Computed values

Q: What does WC give for Mg<sub>2</sub>Sn<sub>5</sub> in P4/mbm (remark: doubtful)?
A: The electronic DOS in a window of about ±0.4 eV centered on the Fermi energy is 0.455 states/eV per atom.

Task: estimate the r2SCAN result for Hf substituting for Zr (site 4 of 4) in Zr4VCN4 in Cm (1 in 12).
Answer: cell length a 5.553 angstrom, b-axis length 3.207 angstrom, lattice parameter c 13.04 angstrom, ⟨d⟩ from the doped site to its 6 NNs 2.253 angstrom and change in cell volume per atom -0.267 %

Task: estimate the WC result for InTeS in Cmcm.
Answer: electronic DOS in a window of about ±0.4 eV centered on the Fermi energy 0.216 states/eV per atom

Q: What does r2SCAN give for the (11-20) surface of Rb2YScS4 in P-3m1 (5.9 Å film)?
A: The VBM depth below vacuum is 4.27 eV.

Q: What does HSE06 give for LaMn<sub>2</sub>SiN in Cmcm (remark: not the ground state)?
A: The electronic DOS in a window of about ±0.4 eV centered on the Fermi energy is 0.315 states/eV per atom, the DOS spin polarization near E<sub>F</sub> is -1.04 % and the max. atomic spin moment m<sub>s</sub> is 3.042 Bohr magnetons.

Q: What does MS0 give for Y<sub>Sr</sub> in double perovskite Sr<sub>2</sub>GdNbO<sub>6</sub> (25% Y) (remark: doubtful)?
A: The net spin magnetization integrated over the cell is 13 Bohr magnetons.

Q: What does HSE06 give for the (101) surface of LuPb2 in I4/mmm (7.3 Å film) (remark: doubtful: it includes the strain energy of another functional's geometry)?
A: The surface energy per unit area is 0.65 J/m².

Q: What does rMS-RPBEl give for plutonium tribromide (PuBr<sub>3</sub>) in Cmcm (remark: doubtful: it includes the strain energy of another functional's geometry)?
A: The formation enthalpy is -1.50 eV atom⁻¹.
In the lab, PuBr3 (Cmcm) shows a formation enthalpy of -187.8 kcal/mol (298 K).